Cr2 Ge1 Mo1 V1 (R3m) by r2SCAN meta-GGA -> largest atomic moment 2.14 μB, magnetisation 0.00 T, size of the spin polarisation at Fermi level 0.0 %
Co2 Ge2 Np1 (I4/mmm) by r2SCAN meta-GGA -> largest atomic moment 3.63 μB, magnetisation 0.00 T, size of the spin polarisation at Fermi level 0.0 %, lead of parallel spins over the best other order -87 meV per magnetic atom